DFT results

* third transition state of the In-As cleavage reaction in the aqueous etching of InAs by HF (modeled with the In(OH)₂(H₂O)-AsH₂ cluster), no further explicit waters, etchant at 1 mol/L, a path on which the metal first binds the new group; at this point: In-As breaks: B3LYP-D4/C-PCM In-As distance (bond to the leaving group) 3.637 Å, magnitude of the imaginary frequency 69 cm-1
* intermediate of the aqueous In(OH)₂(H₂O)-AsH₂ + OH⁻ reaction (In–As cleavage, InAs cluster model), no further explicit waters, etchant at 1 mol/L, hydrolysis; at this point: with the bond broken and no new group other than water on the metal: B3LYP-D4/C-PCM In-As distance (bond to the leaving group) 4.291 Å